Simulation summary

We ran DFT-r2SCAN on CuNi (P4/mmm) (remark: doubtful: it includes the strain energy of another functional's geometry) and found that its ΔE<sub>f</sub> is 0.02 eV/atom.
We ran DFT-PBEsol on B<sub>2</sub>NP (P3m1) (+2% strain applied along the [0001] axis) (remark: without LO-TO splitting) and found that its ω<sub>max</sub>(Γ) is 909 cm⁻¹.